Relaxed structures from a DFT study of Zn on Si's site at the 90° Shockley partial in Si (Fd-3m)

They can include metastable forms and reference structures, such as a clean host or a free molecule. Learned potentials proposed many of the starting structures, and made any amorphous part.

The defect in the dipole's cell (Si575Zn), relaxed in r2SCAN:
576
Lattice="18.8602 -18.9094 0.0129 21.0645 18.9094 -0.0214 0 0 15.3992" pbc="T T T"
Si 19.64 -16.152 0.019
Si 21.828 -15.353 0.019
Si 15.078 -12.986 0.012
Si 21.737 -12.996 0.013
Si 17.299 -12.199 0.015
Si 23.922 -12.169 0.011
Si 10.553 -9.857 0.013
Si 17.265 -9.833 0.011
Si 23.895 -9.829 0.007
Si 19.49 -9.053 0.01
Si 19.518 -6.692 0.01
Si 28.331 -5.966 0.014
Si 8.257 -5.885 0.009
Si 15.071 -5.893 0.004
Si 21.746 -5.906 0.007
Si 28.357 -3.631 0.015
Si 34.776 -3.614 -0.005
Si 15.168 -3.527 0.003
Si 21.85 -3.546 0.007
Si 3.674 -2.761 0.021
Si 17.442 -2.754 0.004
Si 24.085 -2.76 -0.003
Si 17.744 -0.405 0.013
Si 1.075 0.394 0.035
Si 19.985 0.397 -0.004
Si 20.269 2.747 0.006
Si 34.027 2.735 0.007
Si 7.341 2.788 0.001
Si 13.747 2.894 0.016
Si 22.522 3.537 0.007
Si 15.957 3.607 0.007
Si 36.238 3.557 -0.004
Si 29.381 5.819 0.02
Si 16.017 5.942 0.01
Si 22.625 5.897 0.004
Si 18.228 6.712 0.004
Si 24.872 6.666 0.009
Si 31.621 6.654 -0.004
Si 24.897 9.036 0.004
Si 11.642 9.06 -0.008
Si 18.246 9.059 0.007
Si 13.843 9.834 0.027
Si 20.455 9.848 -0.001
Si 27.131 9.823 0.014
Si 20.417 12.204 -0.002
Si 27.102 12.2 0.001
Si 16.005 12.956 -0.005
Si 22.627 12.991 -0.004
Si 22.529 15.35 -0.005
Si 18.082 16.136 -0.003
Si 30.54 -2.823 0.14
Si 3.342 -0.402 0.083
Si 7.628 0.425 0.072
Si 29.389 3.414 0.062
Si 13.813 12.17 0.061
Si 13.35 0.612 0.263
Si 30.983 -0.533 0.544
Si 11.136 0.615 1.254
Si 33.21 -0.57 1.695
Si 11.718 -3.424 1.806
Si 10.581 2.866 1.76
Si 16.323 -16.143 1.941
Si 18.525 -15.347 1.944
Si 18.423 -12.99 1.939
Si 25.025 -12.963 1.923
Si 13.925 -12.222 1.938
Si 20.63 -12.204 1.937
Si 13.908 -9.839 1.929
Si 20.594 -9.849 1.933
Si 27.186 -9.823 1.907
Si 22.8 -9.056 1.934
Si 29.404 -9.099 1.928
Si 9.433 -9.041 1.942
Si 16.144 -9.049 1.939
Si 29.393 -6.779 1.935
Si 16.172 -6.676 1.94
Si 22.822 -6.71 1.932
Si 9.434 -6.637 1.929
Si 18.417 -5.902 1.937
Si 25.036 -5.941 1.925
Si 11.686 -5.823 1.869
Si 25.105 -3.599 1.924
Si 4.829 -3.538 1.949
Si 18.52 -3.54 1.94
Si 33.697 -2.855 1.929
Si 20.771 -2.752 1.929
Si 14.056 -2.7 1.908
Si 27.724 -0.58 1.87
Si 21.057 -0.401 1.912
Si 23.333 0.382 1.861
Si 37.691 0.405 1.919
Si 23.639 2.731 1.917
Si 4.076 2.758 1.934
Si 16.972 2.757 1.936
Si 19.199 3.546 1.932
Si 25.941 3.468 1.914
Si 32.806 3.469 1.927
Si 6.228 3.604 1.905
Si 12.715 3.729 1.921
Si 26.003 5.85 1.92
Si 19.301 5.901 1.929
Si 32.759 5.857 1.919
Si 12.737 6.036 1.931
Si 14.95 6.742 1.934
Si 21.526 6.693 1.927
Si 8.343 6.764 1.862
Si 28.272 9.021 1.935
Si 14.95 9.071 1.945
Si 21.556 9.054 1.926
Si 23.782 9.839 1.925
Si 17.149 9.853 1.929
Si 17.107 12.198 1.928
Si 23.753 12.205 1.924
Si 19.301 12.99 1.923
Si 25.977 13.004 1.926
Si 19.198 15.341 1.917
Si 21.386 16.141 1.917
Si 21.067 18.5 1.927
Si 31.573 -5.978 2.016
Si 27.322 -2.872 1.953
Si 7.053 -2.709 1.956
Si 14.532 -0.372 2.009
Si 4.475 0.41 2.002
Si 16.75 0.402 1.96
Si 30.555 2.651 1.999
Si 28.264 6.617 1.956
Si 31.521 -3.641 2.088
Si 6.789 -0.342 2.107
Zn 29.896 0.379 2.486
Si 11.234 -0.342 3.463
Si 26.598 0.317 3.748
Si 34.216 0.352 3.688
Si 9.47 3.681 3.695
Si 26.091 -9.074 3.841
Si 12.78 -9.026 3.847
Si 12.793 -6.628 3.825
Si 24.075 -2.767 3.848
Si 10.657 -2.649 3.753
Si 24.343 -0.416 3.8
Si 36.539 -0.413 3.784
Si 1.094 0.402 3.847
Si 34 2.723 3.834
Si 13.689 2.782 3.827
Si 22.536 3.533 3.84
Si 36.222 3.538 3.842
Si 22.636 5.898 3.844
Si 9.452 6.005 3.764
Si 24.886 6.671 3.839
Si 18.235 9.041 3.849
Si 24.914 9.05 3.843
Si 20.408 12.193 3.847
Si 27.145 12.247 3.845
Si 22.616 12.981 3.845
Si 22.511 15.338 3.84
Si 18.087 16.151 3.835
Si 19.647 -16.148 3.869
Si 21.833 -15.345 3.87
Si 15.072 -13.004 3.86
Si 21.735 -12.995 3.862
Si 17.294 -12.211 3.863
Si 23.928 -12.198 3.858
Si 10.55 -9.866 3.863
Si 23.891 -9.855 3.856
Si 17.265 -9.846 3.859
Si 19.489 -9.061 3.858
Si 19.52 -6.701 3.857
Si 26.093 -6.746 3.853
Si 28.31 -6.043 3.862
Si 15.055 -5.867 3.863
Si 21.744 -5.909 3.856
Si 8.32 -5.805 3.863
Si 28.326 -3.735 3.881
Si 21.848 -3.554 3.851
Si 34.787 -3.592 3.872
Si 15.127 -3.491 3.869
Si 8.307 -3.39 3.854
Si 3.648 -2.77 3.864
Si 17.421 -2.741 3.865
Si 3.327 -0.409 3.87
Si 17.728 -0.392 3.92
Si 13.432 0.425 3.901
Si 20.002 0.395 3.868
Si 20.281 2.747 3.852
Si 27.038 2.659 3.854
Si 7.297 2.89 3.856
Si 29.384 3.375 3.933
Si 15.905 3.555 3.856
Si 29.375 5.795 3.901
Si 15.994 5.908 3.858
Si 31.617 6.641 3.853
Si 18.21 6.69 3.851
Si 11.644 6.771 3.852
Si 11.637 9.09 3.859
Si 13.85 9.829 3.873
Si 20.444 9.837 3.851
Si 27.153 9.853 3.851
Si 13.826 12.156 3.901
Si 16.005 12.972 3.858
Si 30.44 -2.82 4.045
Si 7.702 0.599 4.123
Si 29.842 -0.59 4.669
Si 9.906 0.605 5.125
Si 27.652 -0.64 5.587
Si 10.448 2.849 5.628
Si 11.708 -3.433 5.739
Si 33.394 -0.426 5.729
Si 37.682 0.394 5.705
Si 8.358 6.743 5.715
Si 21.09 18.507 5.742
Si 16.306 -16.154 5.79
Si 18.512 -15.358 5.795
Si 18.416 -12.999 5.791
Si 25.024 -12.949 5.796
Si 13.944 -12.203 5.784
Si 20.624 -12.212 5.789
Si 20.586 -9.857 5.786
Si 13.917 -9.828 5.77
Si 27.194 -9.834 5.761
Si 22.793 -9.068 5.78
Si 29.4 -9.072 5.796
Si 9.43 -9.047 5.788
Si 16.152 -9.046 5.781
Si 29.397 -6.75 5.806
Si 16.18 -6.679 5.778
Si 22.809 -6.724 5.783
Si 9.432 -6.646 5.785
Si 25.018 -5.958 5.778
Si 31.596 -5.995 5.843
Si 18.425 -5.905 5.78
Si 11.679 -5.83 5.763
Si 4.813 -3.556 5.779
Si 25.07 -3.626 5.783
Si 18.532 -3.546 5.778
Si 27.274 -2.921 5.785
Si 20.782 -2.752 5.777
Si 33.693 -2.787 5.79
Si 7.022 -2.711 5.77
Si 14.017 -2.694 5.817
Si 21.081 -0.404 5.778
Si 4.314 0.404 5.822
Si 16.593 0.409 5.843
Si 23.33 0.393 5.751
Si 23.621 2.743 5.77
Si 4.08 2.769 5.783
Si 16.96 2.751 5.783
Si 19.196 3.539 5.774
Si 25.904 3.501 5.757
Si 32.861 3.513 5.789
Si 6.237 3.626 5.8
Si 12.661 3.582 5.754
Si 12.705 5.927 5.761
Si 19.299 5.898 5.775
Si 25.987 5.873 5.769
Si 32.788 5.886 5.775
Si 28.241 6.649 5.795
Si 14.916 6.7 5.782
Si 21.528 6.684 5.77
Si 14.933 9.042 5.794
Si 21.556 9.045 5.771
Si 28.262 9.039 5.78
Si 17.141 9.822 5.773
Si 23.782 9.827 5.769
Si 17.111 12.166 5.768
Si 23.748 12.193 5.767
Si 19.298 12.988 5.769
Si 25.969 12.989 5.768
Si 19.201 15.346 5.762
Si 21.392 16.144 5.764
Si 31.568 -3.67 5.895
Si 6.523 -0.377 5.883
Si 14.269 -0.334 5.946
Si 30.644 2.673 5.888
Si 31.223 0.37 6.241
Si 9.811 -0.374 7.311
Si 10.404 -2.682 7.596
Si 24.433 -0.414 7.648
Si 26.739 0.328 7.565
Si 34.51 0.37 7.612
Si 9.466 3.672 7.587
Si 9.444 5.994 7.641
Si 19.644 -16.152 7.719
Si 21.831 -15.351 7.719
Si 15.074 -12.995 7.714
Si 21.74 -12.994 7.713
Si 17.295 -12.202 7.716
Si 23.925 -12.166 7.712
Si 10.549 -9.864 7.715
Si 17.263 -9.837 7.712
Si 23.899 -9.824 7.708
Si 12.785 -9.051 7.696
Si 19.488 -9.054 7.711
Si 26.106 -9.044 7.686
Si 12.813 -6.665 7.674
Si 19.516 -6.693 7.711
Si 26.126 -6.705 7.701
Si 8.256 -5.884 7.708
Si 15.069 -5.895 7.704
Si 21.743 -5.905 7.708
Si 28.339 -5.939 7.725
Si 28.383 -3.595 7.735
Si 34.802 -3.631 7.686
Si 8.18 -3.511 7.698
Si 15.168 -3.529 7.703
Si 21.845 -3.546 7.71
Si 3.672 -2.762 7.718
Si 17.442 -2.754 7.703
Si 24.077 -2.759 7.703
Si 17.748 -0.405 7.708
Si 36.719 -0.41 7.668
Si 1.076 0.393 7.729
Si 19.991 0.396 7.686
Si 20.27 2.746 7.701
Si 27.027 2.686 7.667
Si 34.02 2.708 7.713
Si 7.341 2.787 7.701
Si 13.749 2.893 7.715
Si 29.335 3.431 7.736
Si 22.524 3.536 7.697
Si 36.228 3.55 7.705
Si 15.958 3.608 7.705
Si 29.363 5.827 7.717
Si 16.017 5.944 7.707
Si 22.625 5.895 7.699
Si 31.61 6.644 7.697
Si 11.648 6.736 7.682
Si 18.229 6.712 7.701
Si 24.872 6.664 7.698
Si 24.896 9.034 7.698
Si 11.644 9.057 7.691
Si 18.246 9.059 7.702
Si 13.848 9.826 7.723
Si 20.456 9.846 7.697
Si 27.129 9.822 7.707
Si 20.416 12.203 7.695
Si 27.1 12.199 7.698
Si 16.016 12.943 7.689
Si 22.627 12.989 7.694
Si 22.528 15.349 7.691
Si 18.098 16.135 7.691
Si 3.342 -0.402 7.779
Si 7.625 0.424 7.773
Si 13.823 12.16 7.755
Si 30.594 -2.846 7.858
Si 13.353 0.612 7.962
Si 31.151 -0.612 8.402
Si 11.138 0.614 8.953
Si 33.349 -0.606 9.386
Si 11.718 -3.423 9.505
Si 10.582 2.865 9.459
Si 16.329 -16.145 9.64
Si 18.529 -15.346 9.644
Si 18.426 -12.989 9.638
Si 25.025 -12.965 9.622
Si 13.899 -12.254 9.636
Si 20.632 -12.2 9.636
Si 13.893 -9.861 9.628
Si 20.598 -9.844 9.632
Si 27.187 -9.826 9.606
Si 16.133 -9.062 9.638
Si 29.405 -9.103 9.626
Si 9.431 -9.039 9.64
Si 22.805 -9.046 9.634
Si 29.399 -6.785 9.633
Si 16.165 -6.686 9.64
Si 22.831 -6.696 9.631
Si 9.433 -6.635 9.628
Si 18.411 -5.908 9.637
Si 25.046 -5.916 9.625
Si 11.686 -5.822 9.568
Si 25.133 -3.564 9.626
Si 4.826 -3.539 9.649
Si 18.513 -3.544 9.64
Si 33.746 -2.899 9.634
Si 20.763 -2.753 9.63
Si 14.057 -2.699 9.607
Si 21.041 -0.401 9.616
Si 27.6 -0.438 9.587
Si 23.307 0.388 9.569
Si 37.71 0.403 9.617
Si 23.624 2.737 9.618
Si 4.076 2.756 9.634
Si 16.975 2.758 9.635
Si 32.735 3.386 9.626
Si 19.204 3.545 9.631
Si 25.918 3.486 9.615
Si 6.228 3.603 9.605
Si 12.716 3.727 9.62
Si 32.723 5.802 9.618
Si 19.302 5.902 9.628
Si 25.992 5.862 9.62
Si 12.739 6.034 9.629
Si 14.952 6.741 9.634
Si 21.529 6.691 9.626
Si 8.343 6.761 9.561
Si 28.266 9.03 9.634
Si 14.953 9.069 9.645
Si 21.556 9.052 9.626
Si 17.152 9.849 9.629
Si 23.783 9.835 9.624
Si 17.113 12.192 9.628
Si 23.752 12.203 9.623
Si 19.306 12.987 9.623
Si 25.975 13.002 9.625
Si 19.204 15.337 9.617
Si 21.39 16.139 9.617
Si 21.078 18.499 9.627
Si 31.59 -6.014 9.719
Si 27.349 -2.795 9.656
Si 7.05 -2.709 9.656
Si 14.536 -0.372 9.708
Si 4.468 0.408 9.703
Si 16.756 0.403 9.659
Si 30.384 2.647 9.721
Si 28.251 6.632 9.653
Si 31.572 -3.691 9.783
Si 6.784 -0.343 9.808
Si 29.791 0.344 10.015
Si 11.236 -0.342 11.161
Si 34.268 0.344 11.385
Si 9.47 3.679 11.394
Si 26.088 -9.077 11.537
Si 12.777 -9.028 11.544
Si 26.089 -6.75 11.547
Si 12.791 -6.629 11.523
Si 21.843 -3.552 11.55
Si 24.068 -2.763 11.544
Si 10.657 -2.648 11.452
Si 24.294 -0.409 11.524
Si 36.569 -0.415 11.489
Si 26.513 0.362 11.481
Si 33.994 2.71 11.523
Si 13.69 2.783 11.527
Si 36.216 3.536 11.533
Si 22.635 5.899 11.549
Si 9.452 6.003 11.463
Si 31.611 6.639 11.549
Si 24.884 6.672 11.548
Si 24.912 9.051 11.547
Si 27.144 12.249 11.546
Si 22.616 12.98 11.547
Si 22.51 15.337 11.544
Si 18.1 16.145 11.541
Si 19.649 -16.149 11.569
Si 21.834 -15.346 11.57
Si 15.069 -13.008 11.555
Si 21.735 -12.996 11.561
Si 17.292 -12.212 11.559
Si 23.927 -12.199 11.556
Si 10.548 -9.867 11.56
Si 23.889 -9.857 11.554
Si 17.264 -9.848 11.557
Si 19.488 -9.062 11.557
Si 19.519 -6.702 11.555
Si 28.304 -6.05 11.551
Si 15.053 -5.868 11.562
Si 21.742 -5.908 11.554
Si 8.319 -5.804 11.562
Si 28.323 -3.744 11.558
Si 34.808 -3.612 11.585
Si 15.126 -3.491 11.569
Si 8.306 -3.389 11.553
Si 3.648 -2.771 11.566
Si 17.419 -2.741 11.566
Si 3.323 -0.411 11.576
Si 17.727 -0.392 11.624
Si 1.087 0.399 11.556
Si 13.434 0.425 11.6
Si 20 0.396 11.577
Si 20.281 2.748 11.557
Si 26.992 2.692 11.575
Si 7.297 2.888 11.556
Si 22.536 3.535 11.55
Si 15.907 3.555 11.556
Si 29.358 5.828 11.607
Si 15.995 5.908 11.559
Si 18.211 6.689 11.553
Si 11.645 6.766 11.55
Si 18.235 9.041 11.552
Si 11.64 9.084 11.556
Si 13.855 9.818 11.579
Si 20.445 9.836 11.552
Si 27.151 9.855 11.554
Si 13.836 12.142 11.611
Si 20.408 12.193 11.55
Si 16.015 12.956 11.565
Si 30.455 -2.876 11.711
Si 29.323 3.433 11.662
Si 7.701 0.598 11.823
Si 29.886 -0.628 12.197
Si 9.907 0.605 12.823
Si 27.693 -0.631 13.224
Si 10.447 2.848 13.328
Si 11.708 -3.433 13.438
Si 33.408 -0.423 13.408
Si 37.666 0.392 13.428
Si 8.358 6.741 13.412
Si 16.304 -16.153 13.483
Si 18.512 -15.358 13.49
Si 18.415 -12.999 13.488
Si 25.024 -12.95 13.495
Si 13.947 -12.2 13.479
Si 20.623 -12.211 13.487
Si 20.586 -9.856 13.484
Si 13.918 -9.825 13.467
Si 27.194 -9.836 13.457
Si 22.794 -9.066 13.478
Si 29.401 -9.077 13.49
Si 9.43 -9.045 13.486
Si 16.153 -9.045 13.48
Si 29.395 -6.757 13.494
Si 16.181 -6.678 13.476
Si 22.811 -6.721 13.479
Si 9.432 -6.644 13.483
Si 25.021 -5.954 13.472
Si 31.592 -5.994 13.543
Si 18.425 -5.905 13.479
Si 11.68 -5.829 13.461
Si 4.813 -3.555 13.481
Si 25.077 -3.619 13.471
Si 18.531 -3.546 13.478
Si 27.285 -2.913 13.46
Si 20.781 -2.752 13.478
Si 33.683 -2.788 13.482
Si 7.023 -2.711 13.471
Si 14.016 -2.694 13.517
Si 21.076 -0.403 13.495
Si 4.314 0.404 13.524
Si 16.591 0.409 13.546
Si 23.322 0.395 13.482
Si 23.62 2.745 13.486
Si 4.08 2.768 13.483
Si 16.959 2.751 13.484
Si 19.195 3.539 13.477
Si 25.903 3.505 13.498
Si 32.866 3.521 13.476
Si 6.237 3.625 13.499
Si 12.661 3.582 13.454
Si 12.705 5.927 13.462
Si 19.299 5.899 13.477
Si 25.986 5.877 13.484
Si 32.791 5.892 13.469
Si 14.916 6.698 13.485
Si 21.528 6.685 13.475
Si 28.239 6.658 13.511
Si 14.934 9.039 13.502
Si 21.556 9.046 13.474
Si 28.261 9.045 13.486
Si 17.141 9.821 13.48
Si 23.782 9.827 13.473
Si 17.11 12.164 13.48
Si 23.748 12.194 13.469
Si 19.298 12.988 13.474
Si 25.969 12.989 13.47
Si 19.201 15.346 13.472
Si 21.392 16.143 13.472
Si 21.081 18.505 13.457
Si 31.553 -3.667 13.596
Si 6.524 -0.377 13.584
Si 14.268 -0.333 13.646
Si 30.639 2.705 13.56
Si 31.224 0.395 13.786
Si 9.813 -0.375 15.01
Si 10.406 -2.682 15.296
Si 24.484 -0.422 15.35
Si 26.838 0.29 15.27
Si 34.443 0.382 15.336
Si 9.466 3.673 15.287
Si 9.443 5.996 15.341
Si 26.102 -9.053 15.382
Si 12.789 -9.046 15.395
Si 12.815 -6.662 15.372
Si 26.116 -6.716 15.395
Si 8.182 -3.512 15.398
Si 36.67 -0.413 15.388
Si 27.074 2.662 15.383
Si 11.647 6.738 15.382
